Er3Co11B4 (P6/mmm): theory against experiment

Lattice constant a. Calculations give 5 Å with GGA-PBE. Experiment gives 5.022 Å (Ce3Co11B4 type, 298 K).

Lattice constant c. Calculations give 9.719 Å with GGA-PBE. Measurements give 9.845 Å (Ce3Co11B4 type, 298 K).